{"compound": "RuIr", "space_group": "P4/mmm", "method": "WC", "remark": "doubtful: it includes the strain energy of another functional's geometry", "energy of mixing from Ir and Ru in the Fm-3m structure [meV/atom]": -76.68}